Calculated properties

NiPt2Zn in Cmmm by DFT (r2SCAN) -> Fermi-level density of states g(EF) in the presence of SOC 0.58 per eV per atom, cohesive energy including spin-orbit coupling 4.44 eV/atom
As₂InSc₆Te₃ in C2/m, No. 12 by DFT (r2SCAN) -> Fermi-level density of states g(EF) in the presence of SOC 0.40 per eV per atom
PtRh₅ in P4/mmm, No. 123 by DFT (r2SCAN) -> Fermi-level density of states g(EF) in the presence of SOC 1.34 per eV per atom, cohesive energy including spin-orbit coupling 5.25 eV/atom
AgGdTl in P6̄m2, No. 187 by DFT (r2SCAN) -> Fermi-level density of states g(EF) in the presence of SOC 0.57 per eV per atom
Al₄Pt₄Sc₃ in Immm, No. 71 by DFT (r2SCAN) -> Fermi-level density of states g(EF) in the presence of SOC 0.61 per eV per atom, cohesive energy including spin-orbit coupling 5.39 eV/atom
GeN₂Sc₄Sn in P6̄m2, No. 187 by DFT (r2SCAN) -> Fermi-level density of states g(EF) in the presence of SOC 0.29 per eV per atom
Au₃Mg₂Y₃ in P6₃/mcm, No. 193 by DFT (r2SCAN) -> Fermi-level density of states g(EF) in the presence of SOC 0.61 per eV per atom
Co₂Hf₈Pt in C2/m, No. 12 by DFT (r2SCAN) -> Fermi-level density of states g(EF) in the presence of SOC 0.57 per eV per atom, cohesive energy including spin-orbit coupling 5.96 eV/atom
Hf₂PtRh₅ in Pbam, No. 55 by DFT (r2SCAN) -> Fermi-level density of states g(EF) in the presence of SOC 0.60 per eV per atom, cohesive energy including spin-orbit coupling 6.30 eV/atom
Ca2Au5Al3 in Cmc21 by DFT (r2SCAN) -> Fermi-level density of states g(EF) in the presence of SOC 0.37 per eV per atom
Ir₈Mn in I4/mmm, No. 139 by DFT (r2SCAN) -> Fermi-level density of states g(EF) in the presence of SOC 0.78 per eV per atom, cohesive energy including spin-orbit coupling 6.15 eV/atom
Mn₃Ta₂V in P4/mmm, No. 123 by DFT (r2SCAN) -> Fermi-level density of states g(EF) in the presence of SOC 0.24 per eV per atom, cohesive energy including spin-orbit coupling 5.00 eV/atom
Pd₃PtY₄ in Pm, No. 6 by DFT (r2SCAN) -> Fermi-level density of states g(EF) in the presence of SOC 0.62 per eV per atom
VSnSb in Fddd by DFT (r2SCAN) -> Fermi-level density of states g(EF) in the presence of SOC 0.55 per eV per atom
Ge₂HfZr in Pmc2₁, No. 26 by DFT (r2SCAN) -> Fermi-level density of states g(EF) in the presence of SOC 0.15 per eV per atom
BaBiRhSb in Cmcm, No. 63 by r²SCAN+rVV10 -> Fermi-level density of states g(EF) in the presence of SOC 0.53 per eV per atom